Simulation summary

HSE run on orthorhombic MnPd2PtO6 (manganese palladium platinum oxide) [No. 65] finished: maximum spin magnetic moment on a single atom = 4.447 μ_B
HISS+SOC run on cubic LaNiBi intermetallic [No. 216] finished: computed bandgap energy = 0.33 eV
GGA-PBEsol run on trigonal Zr2S (zirconium sulfide) [No. 164] finished: B_0 = 127 GPa
LDA run on orthorhombic W2CuNi intermetallic [No. 25] finished: average DOS within approximately ±0.2 eV of the Fermi level = 0.739 states/eV per atom, Fermi-surface average of v_F = 3.443 10⁵ m/s
PET-OMat-S (machine-learned potential) run on ZrCoAs [F-43m] finished: formation enthalpy = -0.88 eV atom⁻¹
PET-MAD-S 1.6 (machine-learned potential) run on cubic ordered Sr0.5Ca0.5Cd [No. 225] finished: polycrystalline P-wave velocity = 3.375 km/s, transverse wave speed c_T in a polycrystalline solid = 1.921 km/s, Debye temperature derived from elastic moduli = 204.0 K
HSE run on trigonal Ru2NiAl3 intermetallic [No. 164], under 7.5 GPa pressure finished: average DOS within approximately ±0.2 eV of the Fermi level = 0.175 states/eV per atom
optB88-vdW run on monoclinic AgHTe [No. 11] finished: mean atomic volume = 21.1 Å³/atom
r2SCAN+D3(BJ) run on tetragonal BiLaO2I2 [No. 99] finished: m_e* = 0.26 mₑ
r2SCAN+rVV10 run on monoclinic YScS3 (yttrium scandium sulfide) [No. 12] finished: formation enthalpy = -2.29 eV atom⁻¹
optB88-vdW run on orthorhombic ordered Cd0.25Hg0.25Zn0.5Se [No. 38] finished: computed smallest direct gap = 0.164 eV
GGA-PBEsol run on cubic LiMoOsAl intermetallic [No. 216] finished: mean atomic volume = 13.6 Å³/atom
GAM run on CdHg2ZnTeS3 [Amm2], +4.5% shear strain between [010] and [001] finished: strain energy E_s = 4.562 meV/atom, τ_shear = 1.130 GPa
r²SCAN run on AgIn3Sb2Te2 [P-4m2], +1% biaxial strain in the (001) plane finished: out-of-plane strain ε_⊥ for the (001) orientation = -1.207 %
TM run on orthorhombic ScSn intermetallic [No. 63] finished: mean atomic volume = 23.2 Å³/atom
r2SCAN+rVV10 run on triclinic PtPd2TeS4Se [No. 1] finished: average DOS within approximately ±0.4 eV of the Fermi level = 0.328 states/eV per atom